Formula & Symmetry & Method & ΔH_f [eV/atom] \\
\hline
tetragonal intermetallic Hf₂Zr₃Ti₅Zn₁₀ & I4mm, no. 107 & GGA-PBEsol & -0.23 \\